Simulation summary

At the DFT-PBE level, Cd1 Nb2 S7 Zn1 in C2, no. 5 shows an E_form of -0.68 eV atom⁻¹.